Zr3Ti4As4 (zirconium titanium arsenide) [Immm] by MACE-MPA-0 (machine-learned potential) → formation energy -0.90 eV/atom
SrLaIn [P63/mmc] by r2SCAN → formation energy -0.50 eV/atom
Mo2VO6 (molybdenum vanadium oxide) [P4_2/mnm] by AM05 (remark: doubtful: it includes the strain energy of another functional's geometry) → formation energy -2.09 eV/atom
ZrTiWSi2 (zirconium titanium tungsten silicide) [Cmmm] by PET-OMAD-S (machine-learned potential) → formation energy -0.75 eV/atom